At the PBEsol level, Cd4SSeTe2 [Pmm2] shows a hole effective mass (harmonic mean over directions) of 0.132 m0, a polycrystalline shear modulus in the Voigt-Reuss-Hill approximation of 14.69 GPa and a Hill Young's modulus EH of 39.99 GPa.